DFT results

H atom transfer from adsorbed CH₃CHCH₂ to the Al-terminated Ni₂Al₃(101̄1) surface, leaving CH₂CHCH₂* | harmonic transition-state theory on rev-vdW-DF2 (remark: this method missed its lab check on barriers) | log10(k_f/s⁻¹) at 200 °C 3.3 | log10(k_f/s⁻¹) at 300 °C 5.0 | log10(k_f/s⁻¹) at 400 °C 6.2 | log10 of the reverse rate constant in s⁻¹ at 300 °C, per site at unit coverages 3.4 | log10 of the probability of reaction per surface impingement from the gas at 300 °C 0.0